[r2SCAN on HSE06 geometries] monoclinic HfO2 (P21/c, No. 14), Ta interstitial defect (Ta_i), charge +2, spin 1/2, about C1 symmetry, nucleus: O with 1 Ta at 2.12 Å and 4 Hf at 2.13 to 2.44 Å, 2.12 Å from the atom with the most spin (remark: in a test radical the isotropic part was over 25% off the all-electron value): a_iso(¹⁷O) = -8.67 MHz, electron–nuclear dipolar coupling constant T for ¹⁷O (A∥ = A_iso + 2T) = -2.83 MHz
[DD-PBE0 on HSE06 geometries] alpha-quartz SiO2, Zr-for-Si substitution (Zr_Si), charge -1, spin 1/2, about C2 symmetry, nucleus: O with 1 Si at 1.58 Å and 1 Zr at 2.00 Å, 2.0 Å from the atom with the most spin, mean of 2 alike (remark: a lower, rearranged state exists): a_iso(¹⁷O) = -0.76 MHz, electron–nuclear dipolar coupling constant T for ¹⁷O (A∥ = A_iso + 2T) = -4.17 MHz, nuclear quadrupole coupling constant of ¹⁷O = -2.58 MHz, Voronoi atomic spin population ρ = 0.051 electrons
[PBEsol on HSE06 geometries] α-Al2O3 (R-3c, No. 167), H–Cl complex (H_i–Cl_O), charge +1, spin 1/2, about C1 symmetry, nucleus: O with 4 Al at 1.86 to 1.98 Å and 1 H at 2.03 Å, 2.03 Å from the atom with the most spin (remark: this charge is never the stable one): a_iso(¹⁷O) = -31.7 MHz, electron–nuclear dipolar coupling constant T for ¹⁷O (A∥ = A_iso + 2T) = -9.35 MHz, nuclear quadrupole coupling constant of ¹⁷O = 2.02 MHz, Voronoi atomic spin population ρ = 0.054 electrons
[DFT-HSE06] bixbyite In2O3 (Ia-3), interstitial O, charge +1, spin 1/2, about C1 symmetry, nucleus: O with 1 O at 1.32 Å and 2 In at 2.18 to 2.32 Å, part of the defect and with the most spin: a_iso(¹⁷O) = -47.9 MHz, electron–nuclear dipolar coupling constant T for ¹⁷O (A∥ = A_iso + 2T) = -96.6 MHz, nuclear quadrupole coupling constant of ¹⁷O = 14.5 MHz, asymmetry of the EFG tensor = 0.87, Voronoi atomic spin population ρ = 0.547 electrons, PAW-sphere s spin population of the atom = 0.009 electrons
[DD-PBE0 on HSE06 geometries] anatase (TiO2), H–N complex (H_i–N_O), charge +1, spin 1/2, about Cs symmetry, nucleus: O with 3 Ti at 1.93 to 1.98 Å, 3.09 Å from the atom with the most spin (remark: this charge is never the stable one): a_iso(¹⁷O) = -1.49 MHz, electron–nuclear dipolar coupling constant T for ¹⁷O (A∥ = A_iso + 2T) = -1.50 MHz, nuclear quadrupole coupling constant of ¹⁷O = 0.98 MHz, Voronoi atomic spin population ρ = 0.007 electrons